| crystal | space group | case | theory | result |
|---|---|---|---|---|
| InIr2U2(1 0 0) | P4/mbm, tetragonal | 7.6 Å thick | HSE06 | N(E) within ~0.2 eV of EF 0.409 states/eV per atom; spin polarisation near the Fermi level 34.42 %; largest atomic spin magnetic moment 2.218 μ_B |
| Ni3Sr2 | - | (110) slab, thickness ~9 Å, La replacing the outermost Sr atoms | PBEsol | N(E) within ~0.2 eV of EF 0.672 states/eV per atom |
| ScS (scandium monosulphide) | P63/mmc, hexagonal | (10-10) surface plane, 6.1 Å thick | rev-vdW-DF2 | N(E) within ~0.2 eV of EF 0.555 states/eV per atom |
| IrV9 | C2/m, monoclinic | - | r2SCAN+SOC | N(E) within ~0.2 eV of EF 1.141 states/eV per atom |